DFT results

B2 MnNi (space group Pm-3m), at 600 K
functional: r2SCAN
remark: metallic, and in good metals electrons carry most of the heat; by PBEsol, their part is 230 W/(m K) at 300 K; the lattice part leaves out scattering by electrons, so may be too high
lattice thermal conductivity: 18 W/(m K)
isotopically pure lattice thermal conductivity: 19 W/(m K)
lattice thermal conductivity in 100 nm grains: 15 W/(m K)
lattice thermal diffusivity: 5.4 mm²/s
isochoric heat capacity: 3.25 MJ/(m³ K)
heat capacity weighted anharmonic linewidth percent of frequency: 0.83

CoIrO₈Sc₂ (space group Cmmm, orthorhombic), at a temperature of 300 K
functional: r2SCAN+U
lattice thermal conductivity: 9.4 W/(m K)
isotopically pure lattice thermal conductivity: 9.4 W/(m K)
lattice thermal conductivity in 100 nm grains: 6.5 W/(m K)
lattice thermal diffusivity: 3.4 mm²/s
isochoric heat capacity: 2.80 MJ/(m³ K)
heat capacity weighted anharmonic linewidth percent of frequency: 2.3

Ca₂O₅Te (space group C2/c, monoclinic), at a temperature of 300 K
functional: r2SCAN
lattice thermal conductivity: 4.9 W/(m K)
isotopically pure lattice thermal conductivity: 5.0 W/(m K)
lattice thermal conductivity in 100 nm grains: 3.7 W/(m K)
lattice thermal diffusivity: 2.1 mm²/s
isochoric heat capacity: 2.39 MJ/(m³ K)
heat capacity weighted anharmonic linewidth percent of frequency: 2.5

CCsEr₆I₁₂ (space group R3̄, rhombohedral), at a temperature of 300 K
functional: r2SCAN+rVV10
lattice thermal conductivity: 0.53 W/(m K)
isotopically pure lattice thermal conductivity: 0.53 W/(m K)
lattice thermal conductivity in 100 nm grains: 0.43 W/(m K)
lattice thermal diffusivity: 0.47 mm²/s
isochoric heat capacity: 1.14 MJ/(m³ K)
heat capacity weighted anharmonic linewidth percent of frequency: 2.8